First-principles data

Calculations on Cd2PtAg (P4/mmm) (on the lattice of Mg2PtAg) with r2SCAN-L yield a density of states within about 0.2 eV of the Fermi level of 0.360 states/eV per atom.

Calculations on orthorhombic In₅GaSb₆ (C222, No. 21) with HSE06 yield a computed band gap of 0.3 eV.

With PET-OMat-S (machine-learned potential), we obtain for Ni6Zn2C (Fm-3m) a volume of 11 Å³/atom.

Calculations on IrIn2 (P-62m) with PBEsol yield a density of states within about 0.2 eV of the Fermi level of 0.374 states/eV per atom, a shear modulus (Hill average) of 36.48 GPa, a Young's modulus (Hill average) of 99.69 GPa, an elastic constant C11 of 201.9 GPa, an elastic constant C12 of 119.2 GPa and an elastic constant C13 of 114.1 GPa.

With r2SCAN, we obtain for CrZrWN3 (P3m1) a volume of 10 Å³/atom.

Calculations on tetragonal Rb₂CaBr₂I₂ (I4/mmm, No. 139) with PBEsol yield a mean electron effective mass of 0.32 m_e.

With r2SCAN, we obtain for cubic manganese gallium nitride (Mn₃GaN) (Pm3̄m, No. 221) a lowest optical phonon at the zone centre (negative if imaginary) of 147.8 cm⁻¹.

With PBEsol, we obtain for tetragonal BaFe₂SbAs (I4mm, No. 107) (on the lattice of BaMn2SbAs) a density of states within about 0.2 eV of the Fermi level of 1.001 states/eV per atom, a spin polarisation near the Fermi level of -39.01 % and a largest spin moment on one atom of 0.528 μB.

Calculations on monoclinic InSbF₆ (C2/m, No. 12) with PBEsol yield a lattice constant a of 10.15 Å, a lattice constant b of 6.033 Å, a lattice constant c of 5.865 Å, a density of 3.967 g/cm³, a mean distance to the nearest neighbour of 2.100 Å and a β of the conventional cell of 125.2 °.

Calculations on PdAu2Zn (I-4m2) with PBEsol yield an elastic constant C13 of 150.0 GPa, an elastic constant C33 of 211.5 GPa, an elastic constant C44 of 49.72 GPa, a Drude plasma energy (mean over directions) of 7.020 eV, a Drude plasma energy (in the basal plane) of 6.060 eV and a Drude plasma energy (along c) of 8.626 eV.

Calculations on monoclinic Zr₂Te₃SeCl₄ (Cm, No. 8) with r2SCAN0 yield a computed band gap of 2.3 eV.

With PET-MAD-S 1.6+D3(BJ) (machine-learned potential), we obtain for monoclinic K₃GeSe₃ (C2/m, No. 12) (-3.6% biaxial strain in the (010) plane) an energy relative to the unstrained cell of 13.17 meV/atom and a mean in-plane stress, positive in tension of -1.998 GPa.